## CH3CH(CH3)NCHC* on Si-terminated CoSi2(111)
rev-vdW-DF2 results
shortest C–Si bond length between adsorbate and surface: 1.81 Å
shortest C–Co bond length between adsorbate and surface: 1.92 Å
shortest N–Si bond length between adsorbate and surface: 1.80 Å
maximum C–C bond distance in the adsorbate: 1.53 Å
longest carbon-nitrogen bond length in the adsorbate: 1.48 Å

## cyclo[CCHCHCHCH] adsorbed on Si-terminated C54-TiSi2(111) precovered with 2.2 Ti(Cp) per nm², 1.82 nm² cell
rev-vdW-DF2 results
shortest C–Si bond length between adsorbate and surface: 1.86 Å
shortest C–Ti bond length between adsorbate and surface: 2.49 Å
maximum C–C bond distance in the adsorbate: 1.46 Å
adsorbate C–H bond length: 1.09 Å

## CH3N(CH3)CH2C(CH3)O(ads) on the mixed Ni–Si termination of NiSi(010) (unit cell edges b < a < c)
rev-vdW-DF2 results
shortest C–Si bond length between adsorbate and surface: 2.00 Å
shortest O–Si bond length between adsorbate and surface: 1.68 Å
shortest N–Ni bond length between adsorbate and surface: 2.13 Å
intramolecular C–C bond length of the adsorbed species: 1.52 Å
adsorbate C–O bond length: 1.45 Å
longest carbon-nitrogen bond length in the adsorbate: 1.49 Å

## CH2CHC adsorbed on Si-terminated PtSi(011) (axes b < a < c)
rev-vdW-DF2 results
shortest C–Si bond length between adsorbate and surface: 1.80 Å
shortest C–Pt bond length between adsorbate and surface: 2.23 Å
maximum C–C bond distance in the adsorbate: 1.49 Å
longest carbon-hydrogen bond length in the adsorbate: 1.11 Å

## CH2CHC on Ru/Si-terminated RuSi(110) (CsCl prototype)
rev-vdW-DF2 results
shortest C–Si bond length between adsorbate and surface: 1.83 Å
shortest C–Ru bond length between adsorbate and surface: 2.06 Å
maximum C–C bond distance in the adsorbate: 1.43 Å
longest carbon-hydrogen bond length in the adsorbate: 1.10 Å

## CH3C(CH)(CH3)N(ads) on hex. MoSi2(10-11) (Si-term.)
rev-vdW-DF2 results
shortest C–Si bond length between adsorbate and surface: 1.91 Å
shortest N–Si bond length between adsorbate and surface: 1.79 Å
shortest N–Mo bond length between adsorbate and surface: 2.30 Å
maximum C–C bond distance in the adsorbate: 1.54 Å
adsorbate C–N bond length: 1.49 Å

## CH3C(O)CHC(CH2)O* on Si-terminated IrSi(011) (setting with b < a < c)
rev-vdW-DF2 results
shortest C–Si bond length between adsorbate and surface: 1.93 Å
shortest C–Ir bond length between adsorbate and surface: 2.20 Å
shortest O–Si bond length between adsorbate and surface: 1.69 Å
maximum C–C bond distance in the adsorbate: 1.52 Å
longest carbon-oxygen bond length in the adsorbate: 1.46 Å

## CH3C(CH2)CH2 on Si-terminated tetragonal WSi2(112)
rev-vdW-DF2 results
shortest C–Si bond length between adsorbate and surface: 1.95 Å
maximum C–C bond distance in the adsorbate: 1.55 Å

## Si-terminated HfSi(210) (lattice constants b < c < a) with adsorbed CH3CHCHC
rev-vdW-DF2 results
shortest C–Si bond length between adsorbate and surface: 1.89 Å
shortest C–Hf bond length between adsorbate and surface: 2.20 Å
maximum C–C bond distance in the adsorbate: 1.50 Å
adsorbate C–H bond length: 1.10 Å

## CH2_ad on the mixed Co–Si termination of CoSi(100) already covered by Si adatoms at an areal density of 15.4 nm⁻², 1.17 nm² cell
rev-vdW-DF2 results
shortest C–Si bond length between adsorbate and surface: 1.91 Å
adsorbate C–H bond length: 1.10 Å

## CH3CH2CH2 adsorbed on Si-terminated MnP-type RhSi(011) (axes b < a < c)
rev-vdW-DF2 results
shortest C–Si bond length between adsorbate and surface: 1.91 Å
maximum C–C bond distance in the adsorbate: 1.53 Å

## CCN adsorbed on Si-terminated TaSi2(10-12)
rev-vdW-DF2 results
remark: the surface itself rearranges
shortest C–Si bond length between adsorbate and surface: 1.86 Å
shortest C–Ta bond length between adsorbate and surface: 2.28 Å
shortest N–Si bond length between adsorbate and surface: 1.81 Å
shortest N–Ta bond length between adsorbate and surface: 2.39 Å
intramolecular C–C bond length of the adsorbed species: 1.32 Å
adsorbate C–N bond length: 1.26 Å